Calculated properties

Hf3RhPd2Al3 intermetallic (P-62m, No. 189) / r2SCAN / shear modulus 37.2 GPa / modulus of elasticity 103 GPa / transverse contraction ratio 0.39 / density ρ 10 g/cc / bulk modulus (K) 157 GPa / universal anisotropy factor AU 2.8